DFT results

(CH3)2NNH2(a) → CH3N(CH3)NH(a) + H(a) on TiN(100)-N/Ti was studied in harmonic transition-state theory on RPBE//rev-vdW-DF2, where its log10 k_f(200 °C) in s⁻¹ equals 5.8, its log10 k_f(300 °C) in s⁻¹ equals 7.0, its log10 k_f(400 °C) in s⁻¹ equals 7.8, its lg(k_rev/s⁻¹) at 300 °C, site-normalised, unit coverages equals 7.1 and its log10 γ at 300 °C, γ = reaction probability per gas-surface collision equals -11.3.
the reaction 2 Ni(acac)2(g) + 1/2 Si2Cl6(g) + 7/2 H2(g) → Ni2Si(s) + 4 CH3C(O)CHCCH2(g) + 3 HCl(g) + 4 H2O(g) (acac: acetylacetonate) was studied in r²SCAN+rVV10//rev-vdW-DF2 (remark: this method missed its lab check, putting depositions too far uphill), where its electronic energy change of the reaction, ΔE equals 8.31 eV, its Δ_rG at 200 °C, p_i = 1 bar for every gas equals 3.38 eV, its Δ_rG at 300 °C, p_i = 1 bar for every gas equals 2.39 eV and its Δ_rG at 400 °C, p_i = 1 bar for every gas equals 1.42 eV.
Within r²SCAN with spin–orbit coupling + Boltzmann transport with a constant mean free path, Pd2BiO4 in #2 (r2SCAN-relaxed structure, a < b < c) (remark: the same calculation in r2SCAN missed its lab check; it has a gap, or nearly one, in some functional, so may be no metal; so anisotropic that a polycrystal's value can lie far from the mean) is found to have an apparent carrier concentration from the magnitude of the mean Hall coefficient at 295 K of 0.260 ×10²² cm⁻³ and a Hall mobility at 295 K normalized to a 1 nm mean free path of 3.71 cm²/Vs.
Within r²SCAN ΔSCF on r²SCAN+rVV10 geometries, a surface Si atom (bonded to 3 Si, and to S of the adsorbate; 0.5 Å below the adsorbate-free surface's top heavy atom) beside intact adsorbed EtSH on unpassivated silicon (100) in the p(2×2) tilted-dimer structure (θ = 0.85 nm⁻²) (remark: its lab check passed, but had no case like this; at best metastable, as a reacted form is lower) is found to have an E_B(Si 2p3/2) (adsorbate-free surface E_vac = 0, calibrated to one experimental line) of 104.86 eV, a Si 2p3/2 binding energy shift relative to the substrate peak of 0.61 eV, a Si 2p3/2 CLS in the initial-state approximation, relative to the substrate peak of 0.54 eV and a final-state contribution to the Si 2p3/2 core-level shift relative to the substrate peak of 0.07 eV.